We ran PET-OMAD-S (machine-learned potential) on orthorhombic BaSr5Si2O10 in No. 42 (-3.6% biaxial strain in the (001) plane) and found that its elastic strain energy is 19.94 meV atom⁻¹ and its average in-plane stress (σxx + σyy)/2 (tensile > 0) is -6.356 GPa. When rhombohedral Rb2K2BeAsP in No. 160 (-3% uniaxial strain along [11-20]) is calculated with DFT (PBEsol), the elastic strain energy is 2.457 meV atom⁻¹ and the uniaxial stress σ (positive in tension) is -0.764 GPa. When tetragonal Rb2CdF2I2 in No. 139 (-0.5% biaxial strain in the (001) plane) is calculated with PBEsol+D3(BJ), the elastic strain energy is 0.439 meV atom⁻¹ and the average in-plane stress (σxx + σyy)/2 (tensile > 0) is -0.400 GPa. We ran MACE-MPA-0 (machine-learned potential) on trigonal Ga3NAs2 in No. 156 (+2.4% biaxial strain in the (10-10) plane, other dimensions held) and found that its elastic strain energy is 10.93 meV atom⁻¹ and its average in-plane stress (σxx + σyy)/2 (tensile > 0) is 3.509 GPa. We ran MEAM (force field) on monoclinic CoPt3 in No. 12 (+2.4% biaxial strain in the (001) plane) and found that its elastic strain energy is 15.15 meV atom⁻¹ and its average in-plane stress (σxx + σyy)/2 (tensile > 0) is 7.160 GPa. We ran DFT (PBEsol) on rhombohedral AgTaCl6 in No. 148 (+1.5% biaxial strain in the (0001) plane, other dimensions held) and found that its elastic strain energy is 1.081 meV atom⁻¹ and its average in-plane stress (σxx + σyy)/2 (tensile > 0) is 0.449 GPa. We ran hybrid DFT (HSE06) on monoclinic PbSiGe2 in No. 12 (+3% uniaxial strain along [010], other dimensions held) and found that its elastic strain energy is 8.159 meV atom⁻¹ and its uniaxial stress σ (positive in tension) is 3.254 GPa. When In2Al3N5 in R-3m (+2% uniaxial strain along [11-20], other dimensions held) is calculated with DFT (r2SCAN), the elastic strain energy is 5.259 meV atom⁻¹ and the uniaxial stress σ (positive in tension) is 8.605 GPa.